DFT results

When SnGe3STeSe2 [Pm, #6] (Pm-type order, 46% pairs of dissimilar atoms) is calculated with r²SCAN (remark: doubtful: it includes the strain energy of another functional's geometry), the relative energy vs. the Pm ordering with 62% heteroatomic pairs is 14.98 meV per atom.